First-principles data

We ran r²SCAN on HSE06 geometries on Cl on O's site next to Hf on Al's site in alpha-Al2O3 in R-3c (charge +1, spin 1/2, about C1 symmetry, nucleus: O with 3 Al at 1.81 to 1.96 Å and 1 Hf at 2.01 Å, 2.01 Å from the atom with the most spin) and found that its ¹⁷O NQCC is 2.10 MHz and its integrated spin magnetization in the atom's Voronoi volume is 0.066 electrons.
We ran DD-PBE0 on HSE06 geometries on a complex of a lanthanum substitutional on hafnium and a lanthanum substitutional on hafnium in monoclinic hafnia (charge -1, spin 1/2, about C1 symmetry, nucleus: O with 3 Hf at 2.06 to 2.13 Å, 2.51 Å from the atom with the most spin) (remark: this charge is never the stable one; the sign means little, as η is near 1) and found that its ¹⁷O NQCC is -1.24 MHz.
When Te on O's site in monoclinic ZrO2 in P21/c (charge +1, spin 1/2, on the O site with 3 Zr at a mean 2.09 Å, about C1 symmetry, nucleus: O with 4 Zr at 2.18 to 2.30 Å and 1 O at 2.51 Å, 2.88 Å from the atom with the most spin) is calculated with r²SCAN on HSE06 geometries (remark: this charge is never the stable one; the sign means little, as η is near 1), the ¹⁷O NQCC is -0.69 MHz.
We ran HSE06 hybrid DFT on a ruthenium substitutional on zinc in wurtzite zinc oxide in #186 (charge 0, spin 2, about Cs symmetry, nucleus: O with 4 Zn at 1.96 to 1.98 Å, 5.0 Å from the atom with the most spin, mean of 4 alike) (remark: the sign means little, as η is near 1) and found that its ¹⁷O NQCC is 0.29 MHz and its η is 0.94.
When a complex of a lanthanum substitutional on hafnium and a lanthanum substitutional on hafnium in hafnon (hafnium silicate) (charge -1, spin 1/2, about C2h symmetry, nucleus: O with 1 Si at 1.61 Å, 1 Hf at 2.16 Å and 1 La at 2.27 Å, 4.18 Å from the atom with the most spin, mean of 2 alike) is calculated with HSE06 hybrid DFT (remark: the sign means little, as η is near 1), the ¹⁷O NQCC is -2.56 MHz and the η is 0.93.
When a complex of a carbon substitutional on oxygen and a germanium substitutional on gallium in beta-gallium(III) oxide in #12 (charge 0, spin 1/2, on the Ga site with 4 O at a mean 1.84 Å and the O site with 3 Ga at a mean 1.87 Å, about C1 symmetry, nucleus: O with 1 Ge at 1.79 Å and 2 Ga at 1.98 to 2.03 Å, 2.97 Å from the atom with the most spin) is calculated with HSE06 hybrid DFT (remark: the sign means little, as η is near 1), the ¹⁷O NQCC is 5.55 MHz and the η is 0.90.
We ran r²SCAN on HSE06 geometries on a complex of a tungsten substitutional on hafnium and a hydrogen interstitial in HZO (HfZrO4) in #7 (polar orthorhombic phase, Hf and Zr in alternate (001) planes, charge -1, spin 1, about C1 symmetry, nucleus: O with 1 W at 2.10 Å, 1 Hf at 2.14 Å and 1 Zr at 2.14 Å, 2.1 Å from the atom with the most spin) and found that its ¹⁷O NQCC is -2.29 MHz and its integrated spin magnetization in the atom's Voronoi volume is 0.066 electrons.
We ran HSE06 hybrid DFT on a complex of a germanium substitutional on silicon and a tin substitutional on silicon in alpha-quartz silica in #154 (charge -1, spin 1/2, about C1 symmetry, nucleus: O with 1 Ge at 1.71 Å and 1 Sn at 2.08 Å, 2.08 Å from the atom with the most spin) (remark: a lower, rearranged state exists; the sign means little, as η is near 1) and found that its ¹⁷O NQCC is 5.84 MHz and its η is 0.96.
We ran r²SCAN on HSE06 geometries on a complex of a nitrogen substitutional on oxygen and a nitrogen substitutional on oxygen in A-lanthana (charge +3, spin 1/2, on the O site with 4 La at a mean 2.39 Å and the O site with 4 La at a mean 2.39 Å, about Ci symmetry, nucleus: O with 6 La at 2.55 to 2.92 Å, 3.29 Å from the atom with the most spin, mean of 4 alike) and found that its ¹⁷O NQCC is -0.89 MHz and its integrated spin magnetization in the atom's Voronoi volume is 0.011 electrons.